* CdSnSTe (Cm): DFT-HSE06 directionally averaged hole effective mass (harmonic mean) 0.869 m_0
* Cd6Hg2Se5Te3 (P3m1): MGGAC directionally averaged hole effective mass (harmonic mean) 0.327 m_0
* Lu₂BrClI₄ (Pm): r2SCAN+rVV10 (remark: doubtful) directionally averaged hole effective mass (harmonic mean) 0.603 m_0
* Cs₂BiOF₅ (I4mm): AM05 (remark: doubtful) directionally averaged hole effective mass (harmonic mean) 3.431 m_0
* BaSrIrNiO₆ (F4̄3m): TPSS directionally averaged hole effective mass (harmonic mean) 1.865 m_0, highest spin magnetic moment among all atomic sites 1.699 μB
* AuCl (I4₁/amd): GLLB-SC directionally averaged hole effective mass (harmonic mean) 0.593 m_0
* KNaLi2Be4Sb3P (Cm): DFT-r2SCAN (remark: doubtful) directionally averaged hole effective mass (harmonic mean) 0.303 m_0
* SnPb₃F₄Br₄ (Cm): SOGGA directionally averaged hole effective mass (harmonic mean) 0.450 m_0
* BeO2 (Pa-3): DFT-r2SCAN (remark: doubtful) directionally averaged hole effective mass (harmonic mean) 1.087 m_0
* K3ScNb2O8 (P-3m1): AM05 directionally averaged hole effective mass (harmonic mean) 2.761 m_0
* Ba₂C₃ (Pnnm): GLLB-SC directionally averaged hole effective mass (harmonic mean) 1.089 m_0
* Al₄P₂AsSb (R3m): DFT (LDA) (remark: doubtful: the gap is so narrow that the bands may be inverted) directionally averaged hole effective mass (harmonic mean) 0.269 m_0
* SiBiSe₃ (R3̄): r2SCAN+D3(BJ) directionally averaged hole effective mass (harmonic mean) 0.510 m_0
* Ga₇AlS₈ (P3m1): DFT (LDA) directionally averaged hole effective mass (harmonic mean) 0.489 m_0
* KGaO2 (Pna21): HISS (remark: doubtful) directionally averaged hole effective mass (harmonic mean) 4.847 m_0
* LuInV2O8 (I-4m2): AM05 directionally averaged hole effective mass (harmonic mean) 4.924 m_0
* SrAl₂As₂ (P6₃/mmc): DFT-r2SCAN directionally averaged hole effective mass (harmonic mean) 0.186 m_0
* In3Ga2P5 (R3m): DFT-r2SCAN directionally averaged hole effective mass (harmonic mean) 0.198 m_0
* Na2ZnSnSeS3 (Cm): TASK (remark: doubtful) directionally averaged hole effective mass (harmonic mean) 1.439 m_0
* AgAlSiTe₄ (I4̄): DFT (LDA) directionally averaged hole effective mass (harmonic mean) 0.254 m_0
* CuAu₅As₂ (I4/mmm): DFT-PBEsol (remark: doubtful: two programs disagree under PBEsol) directionally averaged hole effective mass (harmonic mean) 0.101 m_0
* CsCd₄P₂As (P4/mmm): SG4 directionally averaged hole effective mass (harmonic mean) 0.171 m_0, arithmetic mean of the Voigt and Reuss shear moduli 17.60 GPa, isotropic Young's modulus in the Voigt–Reuss–Hill (VRH) scheme 44.60 GPa, c11 80.66 GPa, c12 16.78 GPa
* RbAg₃Te₂ (P3̄m1): DFT (LDA) (remark: doubtful: it relaxed to a cell whose proportions differ from the given one's by over 8%) directionally averaged hole effective mass (harmonic mean) 0.422 m_0, arithmetic mean of the Voigt and Reuss shear moduli 12.28 GPa, isotropic Young's modulus in the Voigt–Reuss–Hill (VRH) scheme 31.11 GPa, c11 47.24 GPa, c12 16.13 GPa
* Ba₆Te₂S₃Se (C2): DFT-r2SCAN directionally averaged hole effective mass (harmonic mean) 0.584 m_0
* Al₂TeSBr₂ (P1̄): r2SCAN+D4 directionally averaged hole effective mass (harmonic mean) 1.212 m_0
* Al5PAs2Sb2 (Imm2): vdW-DF2 directionally averaged hole effective mass (harmonic mean) 0.233 m_0
* HfSe2Cl2 (P-1): optB88-vdW (remark: doubtful) directionally averaged hole effective mass (harmonic mean) 2.168 m_0
* Sc₂In₃Ga₃N₈ (P3m1): TASK directionally averaged hole effective mass (harmonic mean) 0.551 m_0
* BaSeWO6 (P3): MS0 directionally averaged hole effective mass (harmonic mean) 6.094 m_0
* Zn₃Pb₃Se₅Te (P3m1): r2SCAN+SOC directionally averaged hole effective mass (harmonic mean) 0.426 m_0
* CsKSb₂SSe₃ (P1): DFT (LDA) (remark: doubtful) directionally averaged hole effective mass (harmonic mean) 1.181 m_0
* Na2LaBiTe4 (P2/m): DFT-r2SCAN (remark: doubtful: two programs disagree under PBEsol) directionally averaged hole effective mass (harmonic mean) 0.414 m_0